{"compound": "full-Heusler Fe₂TaAl", "method": "r2SCAN shifted to the HSE06 gap", "direct-transition absorption coefficient α(589 nm) [per μm]": 16, "η_max of an ideal 0.5 μm thick solar cell (direct transitions only) [%]": 26.7}
{"compound": "ZnN4H8Cl2", "space_group": "C2/m", "method": "r2SCAN+rVV10", "Cl 3p electron count per atom (filled states)": 5.7, "centroid of the occupied Cl 3p PDOS (E_VBM = 0) [eV]": -1.31}
{"compound": "Ca₃RuIn₃Sn₂", "space_group": "P6̄2m, No. 189", "method": "r2SCAN", "abs(m_spin) on Ru (SOC) [μ_B]": 0.30}
{"compound": "BaPb2As2", "space_group": "R-3m", "method": "r2SCAN+rVV10", "average volume per atom [Å³ per atom]": 31.6}